Simulation summary

| Formula | System | Functional | Remark | Result |
|---|---|---|---|---|
| 4H-SiC (P63mc) with a substitutional N concentration of 1.3×10²¹/cm³ (2.78% of C lattice sites) | periodic array of neutral dopants, site beside 4 Si (hexagonal), at the undoped r2SCAN lattice, site symmetry 3m | r²SCAN | not checked against measurements; another form is close in energy, and other methods may prefer it | Δ_SOC(E_F − E_C) for the undoped host with rigid bands at the same electron concentration n 0.000 eV |
| tetragonal SnO2 (P42/mnm) doped with 8.6×10²⁰ cm⁻³ H (1.56% of the O sites) | neutral dopants in a periodic supercell, undoped r2SCAN lattice parameters | r²SCAN | not checked against measurements | Δ_SOC(E_F − E_C) for the undoped host with rigid bands at the same electron concentration n -0.001 eV |
| V-doped 2H-WSe2 (P63/mmc) with 3.12% of W sites substituted (5.0×10²⁰ cm⁻³) | undoped r2SCAN+rVV10 cell shape and volume, layered bulk with periodically placed neutral dopants | r²SCAN on r²SCAN+rVV10 geometries | not checked against measurements | change in the hole Fermi energy due to spin-orbit coupling (measured down from the valence band edge, rigid-band undoped host, same hole count) -0.053 eV |
| tin-doped In2O3 (Ia-3) containing 4.8×10²⁰ cm⁻³ of substitutional Sn_In (1.56% of that sublattice) | periodic array of neutral dopants, site beside 6 O, at the undoped r2SCAN lattice, site symmetry -3 | r²SCAN | not checked against measurements; another form is close in energy, and other methods may prefer it | Δ_SOC(E_F − E_C) for the undoped host with rigid bands at the same electron concentration n -0.001 eV |
| niobium-doped β-Ga2O3 (C2/m) at a doping level of 9.5×10²⁰ cm⁻³ (2.5% of the gallium sites) | periodic array of neutral dopants, site beside 6 O, at the undoped r2SCAN lattice, site symmetry m | r²SCAN | not checked against measurements; dopant states pin the Fermi level, so the carrier count is an estimate | Δ_SOC(E_F − E_C) for the undoped host with rigid bands at the same electron concentration n 0.000 eV |
| SnO2 (P42/mnm) with W on 6.25% of the Sn sites (1.7×10²¹ cm⁻³) | periodic array of neutral dopants, at the undoped r2SCAN lattice | r²SCAN | not checked against measurements; dopant states pin the Fermi level, so the carrier count is an estimate | Δ_SOC(E_F − E_C) for the undoped host with rigid bands at the same electron concentration n -0.001 eV |
| P-substituted 2H-MoS2 (P63/mmc, 6.25% of the S sublattice, 2.3×10²¹ dopants/cm³) | undoped r2SCAN+rVV10 cell shape and volume, layered bulk with periodically placed neutral dopants | r²SCAN on r²SCAN+rVV10 geometries | not checked against measurements | change in the hole Fermi energy due to spin-orbit coupling (measured down from the valence band edge, rigid-band undoped host, same hole count) -0.013 eV |
| ZnO:F (P63mc, [F] = 2.6×10²¹ cm⁻³, 6.25% of O sites) | neutral dopants in a periodic supercell, undoped r2SCAN lattice parameters | r²SCAN | not checked against measurements | Δ_SOC(E_F − E_C) for the undoped host with rigid bands at the same electron concentration n 0.000 eV |
| 2H-WS2 (P63/mmc) with V on 4.17% of the W sites (7.7×10²⁰ cm⁻³) | bulk layered crystal, periodic array of neutral dopants, at the undoped r2SCAN+rVV10 lattice | r²SCAN on r²SCAN+rVV10 geometries | not checked against measurements | change in the hole Fermi energy due to spin-orbit coupling (measured down from the valence band edge, rigid-band undoped host, same hole count) -0.001 eV |
| β-Ga2O3 (C2/m) with 2.78% Cl occupancy of the O sublattice (N_Cl = 1.6×10²¹ cm⁻³) | periodic array of neutral dopants, site beside 3 Ga (1 of them tetrahedral), at the undoped r2SCAN lattice, site symmetry m | r²SCAN | not checked against measurements | Δ_SOC(E_F − E_C) for the undoped host with rigid bands at the same electron concentration n 0.000 eV |
| ZnO:B (P63mc, [B] = 1.2×10²¹ cm⁻³, 2.78% of Zn sites) | neutral dopants in a periodic supercell, undoped r2SCAN lattice parameters | r²SCAN | not checked against measurements | Δ_SOC(E_F − E_C) for the undoped host with rigid bands at the same electron concentration n 0.001 eV |
| Si (Fd-3m) doped with 1.56 at.% substitutional Ga (7.7×10²⁰ cm⁻³) | neutral dopants in a periodic supercell, undoped r2SCAN lattice parameters | r²SCAN | not checked against measurements | change in the hole Fermi energy due to spin-orbit coupling (measured down from the valence band edge, rigid-band undoped host, same hole count) 0.015 eV |
| SnO2 (P42/mnm) with H on 1.04% of the O sites (5.7×10²⁰ cm⁻³) | periodic array of neutral dopants, at the undoped r2SCAN lattice | r²SCAN | not checked against measurements | Δ_SOC(E_F − E_C) for the undoped host with rigid bands at the same electron concentration n -0.001 eV |
| GaAs (F-43m) with Se replacing 1.56% of the As atoms (3.4×10²⁰ cm⁻³) | neutral dopants in a periodic supercell, undoped r2SCAN lattice parameters | r²SCAN | not checked against measurements | Δ_SOC(E_F − E_C) for the undoped host with rigid bands at the same electron concentration n -0.001 eV |
| InAs (F-43m) with Se replacing 1.56% of the As atoms (2.8×10²⁰ cm⁻³) | periodically repeated neutral impurities, r2SCAN+rVV10 lattice of the pure host | r²SCAN | not checked against measurements | Δ_SOC(E_F − E_C) for the undoped host with rigid bands at the same electron concentration n -0.001 eV |
| Si3Ge:P (space group P-4m2, 12.5% of Ge sites, [P] = 1.5×10²¹ cm⁻³) | ordered alloy supercell, periodic charge-neutral doping, pristine r2SCAN lattice constants | r²SCAN | not checked against measurements | Δ_SOC(E_F − E_C) for the undoped host with rigid bands at the same electron concentration n 0.000 eV |